Simulation summary

At the r2SCAN meta-GGA level, the strontium platinum germanide Sr2PtGe3 (Pmm2, no. 25) shows a G of 34 GPa and an E-modulus of 86 GPa.
According to HSE06 hybrid DFT, Ir9(NH3)2(AsS)9 (P21, no. 4) has a HSE06 energy gap of a single layer in vacuum of 1.05 eV.
At the HSEsol level, La2MgSiO6 (R-3, no. 148) shows an E_f of -3.40 eV/atom.
According to r2SCAN meta-GGA, the iron cobalt germanide FeCo3Ge4 (R3, no. 146) has a largest local moment of 1.36 μ_B, a volume magnetization μ_0M of 0.35 T, an absolute spin polarisation at the Fermi level of 100 % and a min(E_non-FM) − E_FM of 11 meV per magnetic atom.
According to r2SCAN meta-GGA, the (0001) surface plane of hafnium mercury boride Hf3Hg2B5 (P-3m1, no. 164) has a surface energy of 0.40 J/m2.
According to HSE06 hybrid DFT, alpha-Gd2S3 has a calculated lowest direct bandgap of 1.35 eV and a crystallographic density D_x of 6.14 g/cm³. Experiment gives it a density of 6.15 g/cm³ (orthorhombic).
At the HSE06 hybrid DFT level, NaLiGd2Si4N8 (Pca21, no. 29) (remark: the magnetic order is undecided) shows a net spin moment of 0.00 Bohr magnetons per atom.
According to r2SCAN+U ΔSCF, scaled to measurement, the strontium gallium selenide SrGa4Se7 (Pmn21, no. 31) has an estimated lowest 4f→5d absorption energy of Ce³⁺ of 2.91 eV.
According to r2SCAN+rVV10, the (001) surface plane of copper indium aluminum telluride Cu2InAlTe4 (I-42m, no. 121) (remark: may be polar) has a surface energy of 1.04 J/m2.
According to G0W0 from r2SCAN, CsGa(SeO4)2 (P-3, no. 147) has a calculated G₀W₀ quasiparticle band gap of 6.65 eV.
At the r2SCAN meta-GGA level, the rubidium scandium tin oxide RbSc2SnO2 (P-3m1, no. 164) shows a net spin moment of 0.00 Bohr magnetons per atom.
According to G0W0 from r2SCAN (with r2SCAN's spin-orbit coupling added), chalcopyrite BeSnAs2 has a calculated E_g^dir (G0W0+SOC) of 1.61 eV and a calculated minimum direct gap minus fundamental gap from G0W0 with spin-orbit coupling of 0.21 eV.
At the r2SCAN meta-GGA level, L12 ScPt3 shows a crystallographic density D_x of 16.63 g/cm³, a formation energy with respect to competing phases of -134 meV/atom, a cohesive energy per atom of 6.37 eV/atom and a density of states at the Fermi energy of 0.74 per eV per atom.
According to r2SCAN meta-GGA, Pt5GaAs (P4/mmm) has a crystallographic density D_x of 16.88 g/cm³, a formation energy with respect to competing phases of 20 meV/atom, a cohesive energy per atom of 5.26 eV/atom and a density of states at the Fermi energy of 0.16 per eV per atom.
At the r2SCAN meta-GGA level, the (100) surface plane of intermetallic HfCoAuZn (I-4m2, no. 119) shows a work function φ of 4.36 eV.
According to r2SCAN+rVV10, BeGeAs2 (I-42d) has a crystallographic density D_x of 4.90 g/cm³, a formation energy with respect to competing phases of -66 meV/atom and a cohesive energy per atom of 3.76 eV/atom.